First-principles data

Formula	Space group	System	Functional	Remark	Result
hexagonal ZrBaSe3	-	neutral V_{Se} defect, selenium chemical potential at its upper limit	r2SCAN+rVV10	Another defect let the crystal relax to a form that is 21 meV per atom lower, so the crystal is unstable at 0 K, and these numbers are for the undistorted form	formation energy E_f 1.37 eV
MnP-type IrSi (100) surface	Pnma, #62	terminated by Si over 2 Ir	r2SCAN meta-GGA	-	isotropic surface stress f (tensile positive) 2.0 N/m